{"compound": "trigonal CaZn₂P₂", "space_group": "#164", "system": "(10-10)-plane biaxial strain: -1.5%", "method": "PBE0", "calculated smallest direct gap [eV]": 2.628}
{"compound": "tetragonal TiNbRu₂", "space_group": "#123", "method": "MS2", "formation energy [eV/atom]": -0.50}
{"compound": "ZnHg4S5", "space_group": "I-4m2", "method": "PW91", "calculated band gap [eV]": 0.00}
{"compound": "hexagonal InCuAl₂O₄", "space_group": "#187", "method": "DFT (r2SCAN)", "volume [Å³/atom]": 10.8}